Q: What does DFT-r2SCAN give for Pt3Fe3Cu2 (Cmmm, #65)?
A: The density is 13.67 g/cm³, the mean distance to the nearest neighbour is 2.598 Å, the lattice constant a is 7.153 Å, the lattice constant b is 7.859 Å, the lattice constant c is 3.803 Å and the mean distance from the Pt site to its 12 nearest neighbours is 2.676 Å.

Q: What does DFT-HSE06 give for CaGaSbS (R3m, #160)?
A: The density is 3.564 g/cm³, the mean distance to the nearest neighbour is 2.539 Å, the lattice constant a is 4.403 Å, the lattice constant c is 21.95 Å and the mean distance from the Ca site to its 4 nearest neighbours is 2.811 Å.

Q: What does DFT-PBEsol give for MgCu2F6 (P-31m, #162)?
A: The density is 4.428 g/cm³, the mean distance to the nearest neighbour is 2.024 Å, the lattice constant a is 5.107 Å, the lattice constant c is 4.407 Å and the mean distance from the Cu site to its 6 nearest neighbours is 2.024 Å.

Q: What does DFT-PBEsol give for Cu2InBi2 (P21/m, #11)?
A: The density is 9.829 g/cm³, the mean distance to the nearest neighbour is 2.700 Å, the lattice constant a is 5.498 Å, the lattice constant b is 4.287 Å, the lattice constant c is 9.466 Å and the β of the conventional cell is 91.91 °.

Q: What does DFT-HSE06 give for InGaAl4Sb4P2 (Cm, #8)?
A: The density is 4.320 g/cm³, the mean distance to the nearest neighbour is 2.520 Å, the lattice constant a is 22.05 Å, the lattice constant b is 4.227 Å, the lattice constant c is 7.360 Å and the β of the conventional cell is 109.5 °.

Q: What does rev-vdW-DF2 give for SnPbSeTe (P4/nmm, #129)?
A: The density is 7.190 g/cm³, the mean distance to the nearest neighbour is 3.042 Å, the lattice constant a is 4.426 Å, the lattice constant c is 12.56 Å and the mean distance from the Pb site to its 3 nearest neighbours is 3.128 Å.

Task: estimate the DFT-r2SCAN result for MoMnFeGa (P-43m) (remark: doubtful: a missing or small moment may come from starting with too little spin, or none).
Answer: density 9.334 g/cm³, mean distance to the nearest neighbour 2.496 Å, lattice constant a 5.816 Å and mean distance from the Mo site to its 8 nearest neighbours 2.519 Å

Q: What does DFT-HSE06 give for Cd3S2Te (Cm, #8) (atomic ordering with P1 symmetry)?
A: The density is 5.127 g/cm³, the mean distance to the nearest neighbour is 2.596 Å, the lattice constant a is 7.481 Å, the lattice constant b is 12.97 Å, the lattice constant c is 7.489 Å and the β of the conventional cell is 109.4 °.